First-principles data

Compound & Symmetry & System & Theory & Remark & Result \\
\hline
WV & R$\bar{3}$m & - & r²SCAN & doubtful & density of states within about 0.4 eV of the Fermi energy 0.811 states/eV per atom \\
VTa$_{5}$N$_{6}$ & P$\bar{6}$ & ε_[1$\bar{1}$00] = -0.5%, uniaxial & GGA-PBEsol & - & density of states within about 0.4 eV of the Fermi energy 0.184 states/eV per atom; E$_{strain}$ 0.402 meV/atom; σ (uniaxial, tension positive) -2.185 GPa \\